DFT results

Compound  Symmetry  Functional  Result
SrCo₂(PO₄)₂  P1̄, triclinic  r2SCAN+U  m*_h (8° off [11̄0]) 27 m₀
ZrTiN  C2/m, monoclinic  r²SCAN  elastic tensor component C46 -43.7 GPa
Ti2Ta3Ge3  P63/mcm  r²SCAN  average imaginary part of the interband relative permittivity (800–2500 nm) 30
Gd₂Al  Pnma, orthorhombic  r²SCAN  E_form -0.30 eV per atom
Cs₃RbNa₂Bi₂  P3m1, trigonal  r2SCAN+rVV10  shortest Na–Bi bond length 3.37 angstrom; shortest Rb–Na bond length 3.87 angstrom; shortest Cs–Na bond length 3.92 angstrom; shortest Cs–Bi bond length 3.93 angstrom
K2SrI2Br2  C2/m  r2SCAN+rVV10  calculated smallest direct gap 4.30 eV; calculated electronic band gap E_g with SOC included 4.08 eV
TaOF₃  Cmcm, orthorhombic  r2SCAN+rVV10  elastic tensor component C44 185 GPa; elastic tensor component C55 29.3 GPa; elastic tensor component C66 23.9 GPa
Sr2Pd4BiAs3  P-4m2  r²SCAN  L* (CIELAB colour) 76; CIE a* 5; b* 32; CIE 1976 a,b chroma 32